Computed values

bare θ-TaN(0001), ending in Ta, Mo atom (in Cl2Mo; bonded to 2 Cl, and to 3 Ta of the surface) of reacted MoCl5 (split into Cl2Mo (on Ta) and 3 × Cl (on Ta)), coverage 1.12 per nm²; PBEsol ΔSCF on r2SCAN+rVV10 geometries (remark: not checked against measurements; the surface is metastable, as it has a lower form; other products may be lower; less sure for a transition metal in a compound); vacuum-referenced Mo 3d5/2 binding-energy shift from Mo bonded to 6 C in gas-phase molybdenum hexacarbonyl (using the adsorbate-free surface's work function) -2.38 eV
clean Mo(110) surface, surface Mo atom (bonded to 10 Mo, and to 2 C of the adsorbate; 0.1 Å above the adsorbate-free surface's top heavy atom; one of 2 alike) beside intact adsorbed Pt(MeCp)Me3, at a coverage of 0.89/nm²; PBEsol ΔSCF on r2SCAN+rVV10 geometries (remark: its lab check passed, but had no case like this; partly dissociated, with a bond stretched by over 18%); Mo 3d5/2 BE shift from the substrate signal -0.16 eV
β-Si3N4 (0001) with surface densities of 6.0 nm⁻² for NH2 and 6.0 nm⁻² for NH, Mo atom (in a molecule with no bond to the surface; bonded to 4 N) of intact adsorbed Mo(NtBu)2(NMe2)2, at a coverage of 0.67/nm²; HSE06 ΔSCF on r2SCAN+rVV10 geometries (remark: not checked against measurements; less sure for a transition metal in a compound); core-level Mo 3d5/2 binding-energy shift (relative to Mo bonded to 4 N in gaseous Mo(NtBu)2(NMe2)2) -0.50 eV
hydroxylated α-Al2O3(0001), with 15.3 bridging OH per nm², Mo atom (in a molecule with no bond to the surface; bonded to 4 N) of intact adsorbed Mo(NtBu)2(NMe2)2, coverage 0.73 per nm²; r2SCAN ΔSCF on r2SCAN+rVV10 geometries (remark: not checked against measurements; less sure for a transition metal in a compound); core-level Mo 3d5/2 binding-energy shift (relative to Mo bonded to 4 N in gaseous Mo(NtBu)2(NMe2)2) -0.59 eV; initial-state part of the Mo 3d5/2 shift (relative to Mo bonded to 4 N in gaseous Mo(NtBu)2(NMe2)2) 0.05 eV; final-state (screening) part of the Mo 3d5/2 shift (relative to Mo bonded to 4 N in gaseous Mo(NtBu)2(NMe2)2) -0.64 eV
clean (100) surface of MgO, Mo atom (bonded to 6 C) of intact adsorbed Mo(CO)6, at a coverage of 0.71/nm²; r2SCAN ΔSCF on r2SCAN+rVV10 geometries (remark: not checked against measurements; a bond of the surface opens; less sure for a transition metal in a compound); core-level Mo 3d5/2 binding-energy shift relative to Mo bonded to 6 C in gaseous hexacarbonylmolybdenum -2.15 eV; initial-state part of the Mo 3d5/2 shift (relative to Mo bonded to 6 C in gaseous hexacarbonylmolybdenum) -1.24 eV; final-state (screening) part of the Mo 3d5/2 shift (relative to Mo bonded to 6 C in gaseous hexacarbonylmolybdenum) -0.91 eV
clean Ta(110) surface, Mo atom (bonded to 6 C, and to 2 Ta of the surface) of intact adsorbed Mo(CO)6, at a coverage of 0.81/nm²; PBEsol ΔSCF on r2SCAN+rVV10 geometries (remark: not checked against measurements; less sure for a transition metal in a compound); vacuum-referenced Mo 3d5/2 binding-energy shift from Mo bonded to 6 C in gas-phase molybdenum hexacarbonyl (using the adsorbate-free surface's work function) -1.87 eV
hydroxylated hexagonal La2O3(0001) (10.0 OH/nm²), Mo atom (bonded to 6 F, and to O of the surface) of intact adsorbed MoF6, at a coverage of 0.83/nm²; r2SCAN ΔSCF on r2SCAN+rVV10 geometries (remark: not checked against measurements; one of several forms of this termination; the surface is metastable, as it has a lower form; a bond of the surface opens; a little less sure, as it converged slowly; less sure for a transition metal in a compound); Mo 3d5/2 CLS relative to Mo coordinated to 6 F in an isolated MoF6 molecule -6.17 eV; final-state term of ΔBE(Mo 3d5/2) vs. gas-phase MoF6 (reference Mo bonded to 6 F) -2.80 eV
clean W(110) surface, Mo atom (in C12H30MoN4; bonded to 4 N, and to W of the surface) of reacted Mo(NtBu)2(NMe2)2 (split into C10H24MoN3 (on W) and C2H6N (on W)), at a coverage of 0.67/nm²; RPBE ΔSCF on r2SCAN+rVV10 geometries (remark: not checked against measurements; other products may be lower; less sure for a transition metal in a compound); core-level Mo 3d5/2 binding-energy shift (relative to Mo bonded to 4 N in gaseous Mo(NtBu)2(NMe2)2, after adding the adsorbate-free surface's work function) -1.83 eV
clean diamond C(100)(2×1), symmetric-dimer reconstruction, Mo atom (bonded to 2 O and 2 Cl, and to 2 C of the surface) of intact adsorbed MoO2Cl2, at a coverage of 0.99/nm²; PBEsol ΔSCF on r2SCAN+rVV10 geometries (remark: not checked against measurements; partly dissociated, with a bond stretched by over 18%; less sure, as electrons probably drifted into a level that the hole pulls down; less sure for a transition metal in a compound); Mo 3d5/2 core-electron binding energy shift (ΔCEBE) from Mo attached to 2 O and 2 Cl in an isolated MoO2Cl2 molecule -3.12 eV